Calculated properties

We ran TM on a neutral Sc vacancy in SrScAs [P4/nmm] (48-atom cell, from the pure elements) (remark: doubtful: it includes the strain energy of another functional's geometry) and found that its defect formation enthalpy ΔH$_f$ is 1.05 eV.
We ran r2SCAN+SOC on a neutral Au-on-Zn antisite in LaYAuZn [F-43m] (32-atom cell, from the pure elements) and found that its defect formation enthalpy ΔH$_f$ is -1.21 eV.
When the neutral Li interstitial (Li$_{i}$) in RbKAgP [No. 11] (32-atom cell, μ$_i$ = μ$_i$(pure element)) is calculated with PBEsol (remark: doubtful), the defect formation enthalpy ΔH$_f$ is 1.26 eV.
When a neutral vacant N site (Va$_{N}$) (site 2 of 2) in YSc$_2$Ga$_3$N$_6$ [No. 12] (36-atom cell, μ$_i$ = μ$_i$(pure element)) is calculated with PBEsol, the defect formation enthalpy ΔH$_f$ is 3.16 eV.